Calculated properties

crystal	symmetry	case	functional	volume [Å3/atom]
Li2PbSnS2Se2	P2, #3	P2 order with 44% unlike pairs	DFT-HSE06	24.0